Formula; System; Method; Remark; E_max(proposed path) − E(separately adsorbed products) [eV]
SiH4(ads) → SiH3(ads) + H(ads) on Mo(110) at a (CH3)3CN precoverage of 1.7 nm⁻²; in-plane cell area 1.75 nm²; optB88-vdW//rev-vdW-DF2; "the same calculation in rev-vdW-DF2 missed its lab check on clean surfaces' barriers; an adsorbed state may be short-lived; no saddle was found on the path"; 0.38